| formula | symmetry | functional | result |
|---|---|---|---|
| InTaVO6 | C2/c, No. 15 | r²SCAN+U | electron mass (at 2° from a) 1.5 m_e; electron mass (along b) 3.7 m_e; electron mass (at 2° from the normal to the ab plane) 5.4 m_e |
| Tl2Bi2USe6 | C2/m, No. 12 | r²SCAN+rVV10 | electron mass (at 11° from [101]) 5.6 m_e; electron mass (along b) 9.9 m_e; electron mass (at 5° from [10−1]) 14 m_e |
| DyAgSe2 | I41md, No. 109 | r2SCAN | electron mass (in the ab plane) 0.29 m_e; electron mass (along c) 0.16 m_e |
| K6IBr3Cl2 | C2/m | r²SCAN+rVV10 | electron mass (at 2° from the normal to the ab plane) 0.41 m_e; electron mass (across that direction) 0.40 m_e |